DFT results

compound; symmetry; case; theory; remark; result
scandium monotelluride; P63/mmc, #194; point defect Se_Te (site 2 of 2), 1 in 16; MS0; -; N(E) within ~0.4 eV of EF 0.616 states/eV per atom
Ni2TiHfSi2; R3m, #160; (11-20) face, 7.9 Å film; LDA; doubtful: it includes the strain energy of another functional's geometry; surface energy γ 2.65 J/m²
Ca3N2; C2/m; (100) surface, 12.1 Å film; r2SCAN; -; surface energy γ 0.93 J/m²
Ir3Rh; Pm-3m; (111) surface, 13.2 Å film; PBEsol; -; surface energy γ 2.64 J/m²
H4CdCN2OCl2; P-1, #2; point defect Se_Cl (2-fold site), 1 in 8; rVV10; doubtful: the cell isn't fully relaxed; "total spin moment ms of the cell 1 μB; maximum local spin moment 0.412 μB"
MnMoF5; C2/c, #15; neutral point defect V_Mn, 28-atom cell; HSE06; -; "calculated largest gap near EF 1.581 eV; total spin moment ms of the cell 5 μB; maximum local spin moment 4.134 μB"
hcp yttrium; -; point defect Sc_Y, 1 in 36; r2SCAN+rVV10+SOC; -; energy of substitution 0.13 eV
MgPb3SnS5; R3m; (11-20) surface, 8.1 Å film; r2SCAN; -; "average distance from each atom to its closest neighbor 2.612 Å; film thickness measured between the outermost atomic centers 6.879 Å; closest atom–atom distance 2.464 Å"
NaGeBiTe3; P3m1, #156; (11-20) face, 10.8 Å film; rVV10; -; ionisation energy 4.80 eV
MgAg2Cu; -; (110) film, about 11 Å thick, with Li for the outermost Ag; r2SCAN; doubtful; N(E) within ~0.2 eV of EF 0.433 states/eV per atom
AlNiPdTi; F-43m, #216; (110) face, 10.6 Å film; HSE06; -; workfunction 4.26 eV
CdNiF4; Cmmm; (100) surface, 10.4 Å film; LDA+U; -; conduction band minimum below the vacuum level 5.88 eV
CuPt6W; P4/mmm, #123; point defect Au_Cu, 1 in 4; HSE06; doubtful: it includes the strain energy of another functional's geometry; energy of substitution 0.81 eV
Pd2Ta; Immm, #71; -; mBEEF; -; calculated E_gap 0.00 eV
Mo2KRb5Se8; P-42m, #111; -; r2SCAN; doubtful: the cell and its end members may not have kept one structure; E_mix (ref. K3MoSe4 and Rb3MoSe4, both I-43m) 1.372 meV/atom
ordered Cd0.75Hg0.25Se; Pmn21, #31; (010) face, 14.9 Å film; HSE06; -; calculated E_gap 1.55 eV
WMoS2Se2; Pmc21; sheet, 1 layer; r2SCAN+rVV10; -; cleavage energy Ecl 0.35 J/m²
ZrHfC; P3m1, #156; point defect O_C, 1 in 9; r2SCAN; -; "unit-cell edge length a 3.298 Å; length of lattice vector c 5.343 Å; average nearest-neighbor distance at the 6-coordinate dopant site 2.303 Å; relative change in mean atomic volume -1.046 %"
Y6In3O2; I4/mmm; -; MS1; doubtful: it includes the strain energy of another functional's geometry; ΔHf -1.43 eV atom⁻¹
SrZnSn2; P21/m; -; PET-MAD-S 1.6 (machine-learned potential); -; K0 43 GPa
BaNiGe2; R-3m; (10-10) surface, 11.7 Å film; HSE06; -; calculated E_gap 0.00 eV
Zn2MoTi2Zr; Cmmm, #65; -; HSE06; -; K0 123 GPa
BiNbZr3; -; thin film exposing the (001) face, about 11 Å thick (on the ordered crystal's own axes), with Sb for the outermost Bi; WC; -; N(E) within ~0.2 eV of EF 1.302 states/eV per atom
Sn6Au3Ni2Pd; P-3m1, #164; (10-10) face, 7.1 Å film; HSE06; -; N(E) within ~0.2 eV of EF 0.445 states/eV per atom